DFT results

compound & system & method & remark & result \\
\hline
Hf vacancy on Si-terminated C49 HfSi2(021) & unreconstructed surface & r2SCAN & this method missed its lab check on pure metals' adatoms; its lowest form is Si vacancy plus Hf vacancy plus Si adatom; a lower path may exist; a lower form of the defect may exist; another, rearranged cut of this plane is lower; this ideal face wouldn't be stable in equilibrium & hopping barrier across [100] measured from the deepest metastable state on the hop path 3.34 eV; E$_{saddle}$ (⊥ [100], relative to the unreconstructed defect) 3.21 eV \\
reaction 3/4 [Al(N(CH3)2)3]2(g) + IrCl(CO)3(g) → IrAl(s) + 1/2 Al(N(CH3)2)Cl2(g) + 4 CH3NCH2(g) + 3 CO(g) + 2 H2(g) & - & ωB97M(2) with measured sublimation enthalpies and rev-vdW-DF2's formation energy of the solid & the same calculation in ωB97M-V missed its lab check & change in enthalpy on reaction, ΔH, at 298 K 5.97 eV \\
bare β-Si3N4(10-10) & surface Si atom (bonded to 3 N, and to F of the adsorbate; 0.4 Å above the adsorbate-free surface's top heavy atom) beside reacted HF (split into F (on Si) and H (on N)), coverage 0.76 per nm² & r2SCAN+rVV10 & other products may be lower & smallest bond length d(Si–N) 1.69 angstrom; length of the longest silicon–nitrogen bond 1.75 angstrom; Si(surface)-F(adsorbate) bond distance 1.58 angstrom \\
amorphous MoO$_3$ with 4.1 × 10¹⁴ OH/cm² (model of Mo native oxide) & reaction O-H* + HfCp2Me2 → O-Hf(C5H5)2Me* + CH4 (HfCp2Me2 = bis(cyclopentadienyl)dimethylhafnium), 1.46 nm² supercell & HSE06-D3(BJ)//r2SCAN+rVV10 & r2SCAN+rVV10 missed its lab check on barriers; from a constrained structure, not a true saddle; one patch of a glass that a learned potential made & barrier height measured from the adsorbed state 0.73 eV; ΔE$_{TS}$ (vs. separated reactants) -0.22 eV \\
amorphous InGaZnO4 & In atom (bonded to 5 O and 1 H; to 6 O without the defect; 2.23 Å from the defect) at an O vacancy holding one H (charge +1; as H on metal; the missing O was bonded to 2 In, 1 Ga and 1 Zn; nearest metals Ga at 2.0 Å, In at 2.3 Å, Zn at 2.3 Å, In at 2.4 Å and Zn at 3.3 Å) & r2SCAN & not checked against measurements; a learned potential made the glass; without the cell's charged background, about 0.2 eV higher per unit of positive charge; with the core hole its sign may differ & In 1s binding energy shift without final-state effects, relative to the In average in the defect-free film 0.38 eV; initial-state In 1s core-level binding energy shift relative to the same atom in the defect-free structure 0.37 eV \\
reaction of IrF$_6$ with HCOOH to form Ir(HCOO)F$_5$ and HF in the gas phase & - & PBE0-D3(BJ)//ωB97X-D3(BJ) & the same calculation in ωB97M-V missed its lab check on transition metals' reaction enthalpies; strong spin-orbit coupling is left out & ΔH of reaction at 298 K 40.1 kJ mol⁻¹ \\
wurtzite CoO(0001) with 5.7 bridging OH per nm² (a model of cobalt's native oxide) & reaction Ru(EtCp)2 → C14H17Ru* + H* (by C-H scission, and then H2O leaves to the gas; Ru(EtCp)2 = bis(ethylcyclopentadienyl)ruthenium) at a full inhibitor layer of aniline (bound by aniline + OH* → C6H6N* + H2O; 3.6 per nm²), less one molecule per cell,, 1.40 nm² cell & rev-vdW-DF2//r2SCAN+rVV10 & not checked against measurements; an unconfirmed saddle; the reference layer relaxed to a lower form; this method nearly closes the oxide's gap & ΔE$_{TS}$ (vs. separated reactants) 1.05 eV; barrier height measured from the adsorbed state 2.05 eV; transition-state destabilization by the inhibitor (positive if raised), inhibited minus uninhibited surface at their respective best sites 0.84 eV \\
bare Ru(0001) slab & N atom (in C6H18HfN3; bonded to 2 C and Hf) of the adsorbed product of the step Hf(NMe2)4 → Hf(NMe2)3* + NMe2*, adsorbed at a surface density of 0.99 × 10¹⁴ per cm² & PBEsol ΔSCF on r2SCAN+rVV10 geometries & not checked against measurements; the product may have lower forms; the hole is probably overscreened in this small cell & binding-energy shift ΔE$_B$ of the N 1s level from that of N bound to 2 C and Hf in gaseous Hf[N(CH3)2]4 after addition of the adsorbate-free surface's work function φ 0.19 eV \\